Simulation summary

When SiH3 adsorbed on bare Cu(111) (coverage 1.14 per nm², intact) is calculated with vdW-DF2, the min. d(Si–Cu), adsorbate Si to surface Cu is 2.63 Å.